First-principles data

## Pb$_{2}$Ga$_{2}$O$_{5}$ (Immm)
SOGGA results
cell volume per atom: 21 A^3/atom

## Na$_{2}$UO$_{4}$ (Cmmm)
revPBE0 results
computed E$_{g}$^dir: 4.871 eV

## La3Pt3InGaSn (Pm), -3% biaxial strain in the (100) plane
hybrid DFT (HSE06) results
cell volume per atom: 22 A^3/atom

## FrKNaAs (P$\bar{3}$m1)
DFT (PBEsol) results
single-crystal elastic constant C44: 4.19 GPa
Hill-averaged Poisson ratio: 0.191
longitudinal sound speed in the polycrystalline material: 1.919 km/s
transverse wave speed c$_{T}$ in a polycrystalline solid: 1.187 km/s
θ$_{D}$^el: 114.8 K

## RaMoF$_{6}$ (R$\bar{3}$m), +1% biaxial strain in the (11-20) plane
hybrid DFT (HSE06) results
computed E$_{gap}$: 2.2 eV

## Pb3Nb2ZrO9 (P-3m1)
PBEsol+DMFT results
maximum long-time d-shell magnetic moment in the paramagnetic phase: 0.247 μ_B
largest unscreened (instantaneous) d-shell local moment: 1.476 μ_B
quasiparticle mass enhancement: 1.221

## Ba$_{2}$BiH (P4/nmm)
DFT (PBEsol) results
remark: without LO-TO splitting
top zone-centre optical mode: 798 cm⁻¹

## Ag3Cu2NiSb2 (R3m)
SevenNet-l3i5 (machine-learned potential) results
remark: without LO-TO splitting
top zone-centre optical mode: 162 cm⁻¹